Calculated properties

r2SCAN+rVV10 predicts that N-doped tetragonal (P42/nmc) HfO$_2$ with N on 3.12% of anion sites and charge-compensating O vacancies on 1.56% of O sites (Hf$_{32}$O$_{61}$N$_2$ cell, energetically most favorable orientation of this phase when held to the polar phase's (001) plane at 0% equibiaxial strain) (remark: the tetragonal cell is distorted, and is tetragonal only on average) has an average transverse effective charge Z*$_T$ of Hf of 5.17 e, an average transverse effective charge Z*$_T$ of O of -2.60 e and an average transverse effective charge Z*$_T$ of N of -3.23 e.
r2SCAN+rVV10 gives Se-doped monoclinic HfO$_2$ (P21/c) with Se on 3.12% of anion sites (no external stress, supercell composition Hf$_{32}$O$_{62}$Se$_2$) an average transverse effective charge Z*$_T$ of Hf of 5.16 e, an average transverse effective charge Z*$_T$ of O of -2.61 e and an average transverse effective charge Z*$_T$ of Se of -1.73 e.